With PBE, we obtain for Li2BaZnSbAs (C2/m) a calculated density of 4.78 g/cm^3, an energy relative to the most stable decomposition products of 1 meV/atom and a cohesive energy of the solid of 2.73 eV per atom.
Calculations on monoclinic RbNiFeF7 (Pc, No. 7) with r2SCAN+U yield a calculated density of 4.04 g/cm^3 and an energy relative to the most stable decomposition products of 50 meV/atom.
In experiments on PdBi (sobolevskite, P63/mmc), the density is 11.88 g/cm³ (X-ray density). With PBE, we obtain for cubic PdBi (P2_13, No. 198) a calculated density of 11.86 g/cm^3, an energy relative to the most stable decomposition products of 125 meV/atom, a cohesive energy of the solid of 3.31 eV per atom and a density of states at the Fermi level of 0.23 per eV per atom.
With r2SCAN, we obtain for trigonal Cs13Fe2O5 (P321, No. 150) a calculated density of 2.34 g/cm^3, an energy relative to the most stable decomposition products of 29 meV/atom, a cohesive energy of the solid of 2.51 eV per atom and a density of states at the Fermi level of 0.50 per eV per atom.
With r2SCAN+D4, we obtain for trigonal Ti3VS4 (P-3m1, No. 164) a calculated density of 4.47 g/cm^3, an energy relative to the most stable decomposition products of 77 meV/atom and a density of states at the Fermi level of 0.54 per eV per atom.
With r2SCAN, we obtain for tetragonal Be4(BO4)(PO4) (I-4, No. 82) a calculated density of 3.25 g/cm^3, an energy relative to the most stable decomposition products of 113 meV/atom and a cohesive energy of the solid of 6.06 eV per atom.
With r2SCAN+D4, we obtain for AuTeBr8 (P-1) a calculated density of 4.77 g/cm^3 and an energy relative to the most stable decomposition products of 0 meV/atom.
With r2SCAN, we obtain for Cd3V2O8 (P-1) a calculated density of 5.49 g/cm^3, an energy relative to the most stable decomposition products of 4 meV/atom and a cohesive energy of the solid of 4.74 eV per atom.